First-principles data

With r2SCAN with HSE06 band edges, we obtain for the point defect As_i in rutile magnesium difluoride (P42/mnm) (Δμi = 0 for all elements, relative to the elemental phases) (remark: a lower state may be missing; not checked against measurements) a midgap formation energy of 6.11 eV and a stable charge state q at midgap EF of 1 e. With rev-vdW-DF2 with HSE06 band edges, we obtain for the point defect Sc_Ga in CuAu-ordered Ga0.5Al0.5As (P-4m2) (chemically ordered alloy, elemental reservoirs (Δμi = 0 for all species)) (remark: not checked against measurements) a midgap formation energy of -0.55 eV and a stable charge state q at midgap EF of 0.00 e. Calculations on the point defect Ca_In in ordered In0.125Al0.875N (Cm) (chemically ordered alloy, elemental reservoirs (Δμi = 0 for all species)) with hybrid DFT (HSE06) (remark: a lower state may be missing; not checked against measurements) yield a midgap formation energy of 0.08 eV, a stable charge state q at midgap EF of -1 e, a defect formation energy at the valence band maximum (q = +1) of 0.74 eV, a defect formation energy at the valence band maximum (q = 0) of 1.21 eV and a defect formation energy at the valence band maximum (q = -1) of 2.35 eV. With r2SCAN with HSE06 band edges, we obtain for the point defect Gd_Hf in ordered Hf0.5Zr0.5O2 (P-1) (chemically ordered alloy, elemental reservoirs (Δμi = 0 for all species)) (remark: the guest's 4f shell is frozen; not checked against measurements) a midgap formation energy of 1.44 eV and a stable charge state q at midgap EF of -1 e.